{"formula": "tetragonal Mo5Si2", "sg": "I41/amd", "xc": "DFT-r2SCAN", "magnetization M [μB/atom]": 0.00}
{"formula": "Mn3As4", "sg": "C2/m", "xc": "DFT-r2SCAN", "magnetization M [μB/atom]": 1.32}